Simulation summary

HfO2 (space group Pca2_1, #29), aluminum atom occupying a hafnium lattice site paired with a tantalum atom occupying a hafnium lattice site, charge +1, spin 1/2, about C1 symmetry, nucleus: Hf with 7 O at 2.01 to 2.33 Å, 2.33 Å from the atom with the most spin
functional: r2SCAN on HSE06 geometries
remark: the electron may be partly the host's own; the isotropic part lacks core polarization
¹⁷⁷Hf isotropic hyperfine parameter a_iso: -8.12 MHz
¹⁷⁷Hf anisotropic hyperfine parameter b (A∥ = a + 2b): -0.18 MHz

HfZrO4 (space group Pc, #7), magnesium atom occupying a hafnium lattice site paired with a silicon atom occupying a hafnium lattice site, polar orthorhombic phase, Hf and Zr in alternate (001) planes, charge -1, spin 1/2, about C1 symmetry, nucleus: Hf with 7 O at 2.04 to 2.20 Å, 2.04 Å from the atom with the most spin
functional: HSE
remark: this charge is never the stable one; the isotropic part lacks core polarization
¹⁷⁷Hf isotropic hyperfine parameter a_iso: -26.3 MHz
¹⁷⁷Hf anisotropic hyperfine parameter b (A∥ = a + 2b): 0.55 MHz